Simulation summary

When Pb2CdSn2S5 in R-3m is calculated with SevenNet-l3i5 (machine-learned potential), the elastic constant C11 is 26.93 GPa, the elastic constant C12 is 100.3 GPa, the elastic constant C13 is 46.84 GPa, the elastic constant C33 is 77.14 GPa and the elastic constant C44 is -36.88 GPa.
When ScPtCu in I4mm is calculated with SevenNet-l3i5 (machine-learned potential), the elastic constant C11 is 99.03 GPa, the elastic constant C12 is 101.7 GPa, the elastic constant C13 is 100.9 GPa, the elastic constant C33 is 231.1 GPa and the elastic constant C44 is 33.62 GPa.
We ran MACE-MPA-0 (machine-learned potential) on Y5Sc4In4 in I4/m and found that its elastic constant C11 is 49.03 GPa, its elastic constant C12 is 45.16 GPa, its elastic constant C13 is 42.20 GPa, its elastic constant C33 is 89.07 GPa and its elastic constant C44 is 43.02 GPa.
When KHBr2 in P63/mmc is calculated with MACE-MPA-0+D3(BJ) (machine-learned potential), the elastic constant C11 is 12.65 GPa, the elastic constant C12 is 8.33 GPa, the elastic constant C13 is 12.26 GPa, the elastic constant C33 is 27.13 GPa and the elastic constant C44 is -0.79 GPa.
We ran MACE-MPA-0 (machine-learned potential) on Rb2KTaNb2O9 in P3m1 and found that its elastic constant C11 is 183.8 GPa, its elastic constant C12 is 62.70 GPa, its elastic constant C13 is 34.95 GPa, its elastic constant C33 is 199.2 GPa, its elastic constant C44 is 24.17 GPa and its highest zone-centre vibration of the computed cell is 843.5 cm⁻¹.
We ran SevenNet-0 (machine-learned potential) on Cs2LiCdF6 in Fm-3m and found that its elastic constant C11 is 23.25 GPa, its elastic constant C12 is 25.67 GPa, its elastic constant C44 is 11.13 GPa and its highest zone-centre vibration of the computed cell is 321.5 cm⁻¹.
When Tl2InWO3F3 in R3 is calculated with PET-OMat-S (machine-learned potential), the elastic constant C11 is 34.51 GPa, the elastic constant C12 is 34.92 GPa, the elastic constant C13 is 23.59 GPa, the elastic constant C33 is 32.00 GPa, the elastic constant C44 is 7.72 GPa and the highest zone-centre vibration of the computed cell is 810.6 cm⁻¹.
We ran MACE-MPA-0 (machine-learned potential) on FeRu4Co4Ni in P4/m and found that its elastic constant C11 is 368.5 GPa, its elastic constant C12 is 154.9 GPa, its elastic constant C13 is 208.3 GPa, its elastic constant C33 is 315.8 GPa, its elastic constant C44 is 158.3 GPa and its highest zone-centre vibration of the computed cell is 276.1 cm⁻¹.
When Sc8InS4 in I4/m is calculated with PET-OMat-S (machine-learned potential), the elastic constant C11 is 80.00 GPa, the elastic constant C12 is 91.31 GPa, the elastic constant C13 is 53.76 GPa, the elastic constant C33 is 125.8 GPa and the elastic constant C44 is 46.93 GPa.
We ran SevenNet-0 (machine-learned potential) on Co3Si in I4/mmm and found that its elastic constant C11 is 362.6 GPa, its elastic constant C12 is 62.78 GPa, its elastic constant C13 is 214.9 GPa, its elastic constant C33 is 211.8 GPa and its elastic constant C44 is 144.5 GPa.
When CsNaHgF6 in P312 is calculated with PBEsol (remark: doubtful: the cell is unstable against strain in DFT), the elastic constant C11 is -68.40 GPa, the elastic constant C12 is 114.3 GPa, the elastic constant C13 is 13.87 GPa, the elastic constant C33 is 23.85 GPa and the elastic constant C44 is 5.47 GPa.
When TiPd2Zn3 in P4mm is calculated with MACE-MPA-0 (machine-learned potential), the elastic constant C11 is 107.6 GPa, the elastic constant C12 is 116.0 GPa, the elastic constant C13 is 93.68 GPa, the elastic constant C33 is 146.7 GPa and the elastic constant C44 is 59.34 GPa.